We ran PBEsol on rock-salt ScN (Fm-3m) (+1.5% uniaxial strain along [001], other dimensions held) and found that its frequency of the lowest Γ-point optical mode (negative values denote imaginary frequencies) is 252.9 cm⁻¹.
We ran PBEsol on B2 NiMn (Pm-3m) and found that its DOS within ~0.2 eV of EF is 0.769 states/eV per atom, its mean magnitude of the group velocity on the Fermi surface is 3.511 10⁵ m/s, its spin polarisation near the Fermi level is -63.74 % and its maximum site-projected spin moment is 3.419 μB.
When a sheet of TaMoSeTe3 is calculated with LDA, the formation energy from the elements is -0.36 eV/atom.
When Fe₃SnSi (R3m) ((0001)-plane biaxial strain: +1%) is calculated with PBE, the lattice parameter a is 5.177 angstrom, the cell parameter along the c axis is 18.88 angstrom, the density is 7.147 g cm⁻³, the mean NN distance is 2.484 angstrom, the minimum distance from Si to its nearest neighbors is 2.458 angstrom and the maximum first-shell bond length around silicon is 2.595 angstrom.